Computed values

Compound & Space group & System & Method & Remark & Mean outward shift of the defect site's first shell of neighbours [Å] & Largest shift of a host atom [Å] \\
\hline
Cd6SSe5 & P31m & neutral Se vacancy (site 2 of 2), 36-atom cell & HSE06 hybrid DFT & - & -0.280 & 0.809 \\
NiO2F & C2221 & neutral V(Ni), cell size N_atoms = 32 & r2SCAN meta-GGA & - & 0.052 & 0.128 \\
Al6CuAgNi2 & P3m1 & neutral Al(Ni) (site 1 of 2), cell size N_atoms = 40 & r2SCAN meta-GGA & - & 0.085 & 0.193 \\
Ga5P2AsSb2 & C2 & neutral Ga(Sb) (site 2 of 2), cell size N_atoms = 30 & r2SCAN meta-GGA & - & -0.120 & 0.160 \\
HfTiMoSi6 & P2 & neutral Si-on-Ti antisite, 36-atom cell & r2SCAN meta-GGA & - & 0.055 & 0.156 \\
CaY3Si8 & P-4m2 & neutral Si vacancy (site 2 of 4), 48-atom cell & r2SCAN meta-GGA & - & -0.185 & 0.190 \\
w-InN & - & neutral V(N), cell size N_atoms = 36 & r2SCAN meta-GGA & - & -0.048 & 0.048 \\
Ba2SrV2O8 & R-3m & neutral V vacancy, 26-atom cell & r2SCAN meta-GGA & doubtful: the cell's symmetry or starting geometry may have kept it from a lower structure & -0.487 & 1.811 \\